DFT results

When Al-site Pd in wurtzite AlN (P6₃mc, no. 186) (0 charge state, S = 3/2, near-C3v symmetry) is calculated with PBEsol on HSE06 geometries, the spin population summed over all Al atoms is 0.17 electrons, the spin population summed over all N atoms is 1.54 electrons and the spin population summed over all Pd atoms is 1.29 electrons. When Pd on Si's site in 4H-SiC (P63mc) (4H polytype, charge +1, spin 1/2, on the hexagonal site of Si, about C3v symmetry, nucleus: Si with 4 C at 1.87 to 1.88 Å, 5.01 Å from the atom with the most spin, mean of 3 alike) is calculated with HSE, the net spin within the atom's Voronoi cell is 0.014 electrons, the Ns↑ − Ns↓ in the atom's PAW sphere is 0.001 electrons, the p-orbital spin population in the atom's PAW sphere is 0.002 electrons and the integrated d spin density inside the atomic PAW sphere is 0.004 electrons. We ran PBEsol on r2SCAN geometries on vacancy-mediated Mg diffusion in Ru-Ti compound RuTi (Pm3̄m, no. 221) (substitutional on the Ti site, paired with a Ti vacancy, chemical potentials limited by the elemental phases or spontaneous vacancy formation, competing compounds neglected) (remark: the same calculation in r2SCAN missed its lab check; may not be converged with the cell's size; an upper bound; diffusion in real samples may be far faster) and found that its diffusion activation energy at the equilibrium vacancy concentration under Ru-rich conditions is 5.15 eV and its diffusion activation energy at the equilibrium vacancy concentration under Ti-rich conditions is 6.66 eV. We ran harmonic transition-state theory on RPBE//rev-vdW-DF2 on the reaction Ir(C2H4)2(acac)* → Ir(C2H4)(acac)* + C2H4* on Ir(111) precovered with 5.6 NH per nm² (1.61 nm² cell, acac: acetylacetonate) (remark: the layer has a lower arrangement that the search missed; the layer rearranges into a higher form than its reference, and a lower one may exist; the search may have missed a lower arrangement of the layer; any barrier to entering the layer is left out; may be too fast, as any rise to the separated fragments isn't counted) and found that its common logarithm of the reaction probability per surface collision from the gas phase at 300 °C, layer blocking not included is -29.3.